Calculated properties

When C10H14N4NiO10 (P-1) (pressure: 2 GPa) is calculated with HSE, the max. atomic spin moment ms is 1.751 μ_B.
We ran r²SCAN on Ca6Y2O (Fm-3m) and found that its D(E) averaged from about 0.2 eV below to about 0.2 eV above EF is 1.213 states/eV per atom.